| Crystal | Case | Method | Shortest bond from adsorbate B to surface N [Å] | Shortest hydrogen bond (N-H···Cl, from the surface's H to the acceptor) [Å] | Largest change in B-Cl bond length on adsorption [Å] |
|---|---|---|---|---|---|
| BCl₃ on GaN(10-10) with full NH₂ coverage of the top Ga atoms and full H coverage of the top N atoms (one per atom) | non-dissociative adsorption, θ = 1.01 nm⁻² | r2SCAN+rVV10 | 1.57 | 2.41 | 0.137 |